When the recoil ejection of OH from the surface of trigonal α-quartz SiO2 (0001), bare and siloxane-reconstructed, then loaded with HCl at 3.5 per square nanometre (6.983 eV of recoil energy imparted along the outward normal to the entire OH moiety, attached via 1 O–Si bond with its O lying 0.72 Å beneath the topmost atom, 1.44 nm² simulation cell, 0 K, single run) is calculated with r2SCAN molecular dynamics, the greatest force pulling the OH back is 4.98 eV/Å, the rise of the OH at the greatest force is 0.44 Å, the angle of its flight from the normal (as the OH comes clear) is 31 degrees, the kinetic energy of its lateral motion (as the OH comes clear) is 0.10 eV, the kinetic energy of its rotation and vibration (as the OH comes clear) is 0.00 eV and the kinetic energy of the slab (as the OH comes clear) is 0.37 eV.